First-principles data

anatase TiO$_{2}$ co-doped with 2 Mg and 4 Ta on Ti sites per 12 formula units, lowest arrangement found, stress-free, space group P-1, the ideal anatase cell's axes a ≤ b by PBEsol on r2SCAN+rVV10 geometries (remark: not checked against measurements) → mean Born effective charge of Mg along a 2.37 e, mean Born effective charge of Mg along b 2.49 e, mean Born effective charge of Mg along c 2.49 e, mean Born effective charge of O along a -2.91 e, mean Born effective charge of O along b -2.91 e, mean Born effective charge of O along c -2.58 e
TiO$_{2}$:Mg (rutile, 1 Mg_Ti + 1 V_O in 8 f.u.), lowest arrangement found, (001) film at +2% biaxial strain, space group Cm, the ideal rutile cell's axes a ≤ b by PBEsol on r2SCAN+rVV10 geometries (remark: not checked against measurements) → mean Born effective charge of Mg along a 2.34 e, mean Born effective charge of Mg along b 2.34 e, mean Born effective charge of Mg along c 2.40 e, mean Born effective charge of Ti along a 5.27 e, mean Born effective charge of Ti along b 5.27 e, mean Born effective charge of Ti along c 6.38 e